At the TASK on r2SCAN+rVV10 geometries level, 2H-MoSe2 (P63/mmc) with Sn on 4.17% of the Mo sites (6.7×10²⁰ cm⁻³) (bulk layered crystal, periodic array of neutral dopants, at the undoped r2SCAN+rVV10 lattice, no spin-orbit coupling) (remark: not checked against measurements) shows a tin character of the conduction band edge of 1.5 % and a conduction-band-edge spin splitting ΔE_c (minority − majority) of 0.137 eV.